DD-r²SCANH predicts that Br₃F in Cmc2₁, orthorhombic has a computed smallest valence-to-conduction band gap at the same k-point of 4.130 eV.